Simulation summary

## Hf-Cu compound Hf₃Cu in P4/mmm, (1 1 0) slab, slab thickness = 8.8 Å
rev-vdW-DF2 results
remark: doubtful: it includes the strain energy of another functional's geometry
surface energy σ: 2.01 J/m²

## Ba-Pt-In compound BaPt₄In₆ in I-42m, (1 0 0) slab, slab thickness = 10.6 Å
DFT (PBEsol) results
surface energy σ: 1.40 J/m²